DFT-PBEsol gives Cd4Te3Se in P-43m, no. 215 (-0.8% biaxial strain in the (001) plane) a calculated band gap Eg of 0.52 eV.
HSE06+D3(BJ) gives TiZrSe2Te2 in C2/m, no. 12 a calculated band gap Eg of 0.00 eV.
DFT-HSE06 gives zinc blende GaN (-0.8% uniaxial strain along [110]) a calculated band gap Eg of 3.05 eV. When unstrained GaN (zincblende, F-43m) is measured, the band gap is 3.3 eV (0 K).
DFT-PBEsol gives Cd3S2Te in Cm, no. 8 (Imm2 order) (remark: doubtful: it relaxed to a cell whose proportions differ from the given one's by over 8%) a calculated band gap Eg of 0.43 eV.
DFT-PBEsol predicts that Ag2SnWO6 in R3, no. 146 has a calculated band gap Eg of 1.03 eV.
HISS predicts that Ta3MnO8 in Cm, no. 8 (remark: not the ground state) has a calculated band gap Eg of 0.00 eV.
DFT-HSE06 gives K2CdSiTe4 in I-42m, no. 121 (+2% biaxial strain in the (110) plane) a calculated band gap Eg of 1.93 eV.
rVV10 gives K3Ag3SbAs in R3m, no. 160 (at 1.5 GPa) a calculated band gap Eg of 0.98 eV.
DFT-r2SCAN predicts that K2PbAs2 in Ibam, no. 72 has a calculated band gap Eg of 0.78 eV.
OFR2 gives TaCo in P4/mmm, no. 123 a calculated band gap Eg of 0.00 eV.
TM gives HfNi4Cd in F-43m, no. 216 a calculated band gap Eg of 0.00 eV.
DFT-HSE06 gives Er2TeS in R-3m, no. 166 a calculated band gap Eg of 0.00 eV.
DFT-r2SCAN predicts that La2NiAs in Pnma, no. 62 has a calculated band gap Eg of 0.00 eV.
DFT-PBEsol predicts that Lu3Cu3SeS5 in P31m, no. 157 (+3% shear strain between [1-100] and [11-20]) has a calculated band gap Eg of 1.13 eV.
DSH predicts that SiCl2F3I in Cmce, no. 64 has a calculated band gap Eg of 5.54 eV.
vdW-DF-C09 predicts that Cs2AgBiCl6 double perovskite in Fm-3m, no. 225 (-2.25% biaxial strain in the (001) plane, other dimensions held) has a calculated band gap Eg of 1.53 eV. Experimentally, unstrained Cs2AgBiCl6 (elpasolite (double perovskite), Fm-3m) has a band gap of 2.77 eV (powder, indirect).
AM05 gives Ca2TlGaN2 in P4mm, no. 99 a calculated band gap Eg of 0.00 eV.
LMBJ gives Tl2GeTe in I-42d, no. 122 a calculated band gap Eg of 0.00 eV.
optPBE-vdW predicts that SnP2O6F2 in P-3, no. 147 has a calculated band gap Eg of 4.70 eV.
HSE06+D3 gives SnPt2S4Se2 in P3m1, no. 156 (+1.5% biaxial strain in the (0001) plane, other dimensions held) a calculated band gap Eg of 1.16 eV.
DFT-PBEsol predicts that Zr2C3 in Cmcm has a calculated band gap Eg of 0.00 eV.
WC gives beta-MoSi2 in P6222, no. 180 (-1.5% uniaxial strain along [11-20], other dimensions held) (remark: doubtful: the gap is so narrow that the bands may be crossed or inverted) a calculated band gap Eg of 0.03 eV.
DFT-PBEsol gives Hf3Zr3GeSi2 in P-62m, no. 189 (+1.5% biaxial strain in the (11-20) plane, other dimensions held) a calculated band gap Eg of 0.00 eV.
vdW-DF-cx predicts that TaW2Ge in Ama2, no. 40 has a calculated band gap Eg of 0.00 eV.
DFT-r2SCAN predicts that Na2AuCoO4 in Pm, no. 6 (at 2 GPa) has a calculated band gap Eg of 1.32 eV.
r2SCAN+rVV10 gives ZrTiSe4 in P2/m, no. 10 (-1% biaxial strain in the (001) plane) a calculated band gap Eg of 0.00 eV.
WC gives Ta3GaC2 in P63/mmc, no. 194 a calculated band gap Eg of 0.00 eV.
DFT-HSE06 gives CoFe2Se4 in C2/m, no. 12 a calculated band gap Eg of 0.00 eV.
DFT-HSE06 gives CaPdPO6 in P312 (-3.6% biaxial strain in the (0001) plane) a calculated band gap Eg of 0.00 eV.
DFT-HSE06 predicts that AgGa3AsPSe2 in P2, no. 3 (P2 order) has a calculated band gap Eg of 1.26 eV.
DFT (LDA) gives SnIrF6 in R-3, no. 148 (on the lattice of PbIrF6) a calculated band gap Eg of 0.00 eV.
SCAN predicts that Sn2TiSe3Te3 in Cm, no. 8 has a calculated band gap Eg of 0.00 eV.